Computed values

amorphous LaAlO3, reaction La-O + NH3 → La-NH2 + H-O of one molecule with one La-O bond, at one 2.37 Å bond picked for a low product, with the attacked La bonded to 6 O, and the leaving O to 4 La at angles of 96°, 115° and 138° to the bond by r²SCAN+rVV10 (remark: barely checked against measurements; a learned potential made the glass; other bonds change too; probably about 0.2 eV too low, to judge by coupled cluster on molecules; the search is unsure in glasses with a metal; includes the molecule's move from another atom, where it may react more easily; the attacked bond doesn't fully break) => barrier height from the molecule's lowest-energy configuration adjacent to the bond 1.78 eV
SiO₂(101) (α-cristobalite, 4.9 F/nm²), etch step (*O)2SiF2 + CH3F(g) → (*O)SiF3 + *OCH3 (CH3F breaking the Si-O back bond; once the site has reacted with 1 HF), 1.63 nm² cell by HSE06-D3(BJ)//r²SCAN+rVV10 (remark: r2SCAN+rVV10 missed its lab check on barriers) => intrinsic activation barrier (referenced to the adsorbed reactants) 2.84 eV, transition-state energy relative to the separated reactants 2.60 eV, reverse barrier 2.83 eV, ΔE‡_overall (maximum of Ej − Ei with state j after state i) 2.84 eV
Si(100)-(2×1), with one OH and one H on each dimer, and every OH on the same side of the row, reaction O-H* + SiMe3(NMe2) → O-SiMe3* + HNMe2 (SiMe3(NMe2) = (dimethylamino)trimethylsilane), 1.18 nm² cell by optB88-vdW//r²SCAN+rVV10 (remark: r2SCAN+rVV10 missed its lab check on barriers) => ΔE‡ (from the adsorbed state) 0.54 eV, transition-state energy relative to the separated reactants -0.42 eV
TiN(111) surface with a full O monolayer at bulk-continuation N sites, one in three O present as O-H, reaction O-H* + Ta(NMe2)5 → O-Ta(NMe2)4* + HNMe2 (Ta(NMe2)5 = pentakis(dimethylamido)tantalum), 0.93 nm² cell by r²SCAN+rVV10 (remark: this method missed its lab check on barriers; from a constrained structure, not a true saddle) => ΔE‡ (from the adsorbed state) 1.46 eV, transition-state energy relative to the separated reactants 0.34 eV
amorphous Si₂N₂O substrate exposing 1.7 NH₂, 3.4 OH and 3.4 NH sites per square nanometer, reaction O-H* + MoF6 → O-MoF5* + HF, 1.18 nm² cell by HSE06-D3(BJ)//r²SCAN+rVV10 (remark: r2SCAN+rVV10 missed its lab check on barriers; includes a surface proton's move; its edge-sharing tetrahedra may be unusually reactive; one patch of a glass that a learned potential made; the slab has a lower form) => ΔE‡ (from the adsorbed state) 0.86 eV
amorphous Ta₂O₅ surface with an OH density of 4.7 nm⁻², reaction O-H* + HfCpCl3 → O-HfCl3* + CpH (HfCpCl3 = trichloro(cyclopentadienyl)hafnium), 1.27 nm² cell by optB88-vdW//r²SCAN+rVV10 (remark: r2SCAN+rVV10 missed its lab check on barriers; includes a surface proton's move; one patch of a glass that a learned potential made; other bonds change too; the slab has a lower form) => ΔE‡ (from the adsorbed state) 1.21 eV
bare RuAl(110) surface, etch step HCl(g) → Cl (on 2 Ru) + H (on 2 Ru) (HCl breaking its H-Cl bond), 1.00 nm² cell by r²SCAN+rVV10 (remark: not checked against measurements; no saddle was found; r2SCAN+rVV10's magnetism here may be an artefact; the barrier from the intact adsorbed state is unknown) => barrier height measured from the initial state of the reaction path 0.00 eV
(0001) surface of β-Si₃N₄ bearing 6.0 chlorine atoms and 6.0 NH groups per square nanometer, reaction Cl* + SiMe3(NMe2) → NMe2* + SiMe3Cl (SiMe3(NMe2) = (dimethylamino)trimethylsilane), 1.50 nm² cell by r²SCAN+rVV10 (remark: this method missed its lab check on barriers; the saddle covers only part of the step) => ΔE‡ (from the adsorbed state) 3.67 eV, transition-state energy relative to the separated reactants 3.26 eV